α-cristobalite SiO₂(101) surface with 2.4 OSi(CH3)3 and 2.4 OH groups per nm², C atom (in a molecule with no bond to the surface; bonded to 3 H and C; one of 2 alike) of intact adsorbed ZnEt2, coverage 0.61 per nm² / r2SCAN ΔSCF on r2SCAN+rVV10 geometries (remark: not checked against measurements; one of several forms of this termination) / ΔEB(C 1s) versus C bonded to 3 H and C in ZnEt2 vapour: -1.38 eV / initial-state part of the C 1s shift (relative to C bonded to 3 H and C in gaseous ZnEt2): -0.34 eV / final-state contribution to the C 1s core-level binding-energy shift relative to C bonded to 3 H and C in gas-phase ZnEt2: -1.04 eV
chlorinated monoclinic HfO2(-111), with 2.3 terminal Cl and 6.9 bridging Cl per nm², C atom (bonded to 3 H and O) of intact adsorbed MeOH, coverage 0.76 per nm² / r2SCAN ΔSCF on r2SCAN+rVV10 geometries (remark: not checked against measurements) / binding-energy shift of the C 1s XPS peak relative to C attached to 3 H and one O in gaseous methyl alcohol: -0.18 eV / initial-state part of the C 1s shift (relative to C bonded to 3 H and O in gaseous MeOH): 1.33 eV / final-state (screening) part of the C 1s shift (relative to C bonded to 3 H and O in gaseous MeOH): -1.51 eV